Computed values

We ran DFT-r2SCAN on ZrSnF6 (space group Fm-3m) and found that its mass density is 3.13 g/cm^3, its decomposition energy (negative if stable) is 82 meV per atom and its energy of cohesion is 5.13 eV per atom. In experiments on ZrSnF6 (phase not stated), the density is 4.21 g/cm³ (298 K).
We ran r²SCAN+rVV10 on defect chalcopyrite CdAl2Te4 (space group I-4) (remark: without LO-TO splitting) and found that its highest-frequency Γ mode without LO–TO splitting is 331 cm-1.
We ran DFT-PBE on KBaAg (space group Cmcm) (wavelength: 530, thickness: 10) and found that its lowest principal plasma energy is 2.06 eV, its photon-energy span of the optically clear window above the lowest-lying plasmon mode is 0.00 eV, its reflectance R at λ = 530 nm is 51 %, its LSPR quality factor −ε′/ε″ (λ = 530 nm) is 0.76, its perceptual lightness L* is 78 and its colour coordinate a* is 1.
When Ag2HgTeI2 (space group Cmc2_1) is calculated with HSE06 with spin-orbit coupling, the HSE06 VBM valley splitting is 0.000 meV and the direct–fundamental bandgap difference ΔEg in HSE06 with SOC is 0.07 eV.
When Ca2Pd3Ge (space group R-3m) is calculated with DFT-r2SCAN, the intrinsic (phonon-limited) resistivity along the easy transport direction at room temperature is 8.99 uOhm cm, the ratio of the resistivity along the least conductive direction to that along the most conductive is 1.97, the ρph(77 K) from Ziman's formula with r2SCAN is 2.40 uOhm cm, the temperature coefficient of resistivity (TCR) due to electron-phonon scattering at room temperature, calculated with r2SCAN is 0.353 % per K, the electron transport lifetime τtr at room temperature (Drude model, r2SCAN) is 20.6 fs and the intraband plasma energy at the r2SCAN level is 4.21 eV.
We ran DFT-r2SCAN on Cs2CdZrSe4 (space group Fddd) and found that its ΔEf is -1.3 eV per atom.
When Mg2GeSe4 (space group Pnma) is calculated with DFT-r2SCAN, the ion-clamped dielectric constant is 5.99, the lowest zone-centre optical mode frequency is 42 cm-1 and the maximum phonon frequency ω_max at Γ (with NAC) is 320 cm-1.
When TiMoBC (space group Cmcm) is calculated with r²SCAN+rVV10, from the Fermi surface, the average plasma frequency ωp is 4.59 eV.
When SrPb2As2 (space group R-3m) is calculated with r²SCAN with spin-orbit coupling, the energy gap at the r²SCAN level with spin–orbit interaction is 0.14 eV.
When BiPtSe (space group P2_13) is calculated with r²SCAN+rVV10, the ΔEf is -0.4 eV per atom.
We ran phonons alone in r²SCAN, at 300 K on Sc2HfN (space group P6_3/mmc) and found that its electron mean free path at room temperature is 2.0 nm.
We ran r²SCAN with independent particles and HSE06's gap, at 589 nm on Cs2SnF6 (space group P-3m1) and found that its Δn at 589 nm (for hν < direct Eg) is 0.013 and its refractive index at 589 nm (for photon energies below the direct gap) is 1.50.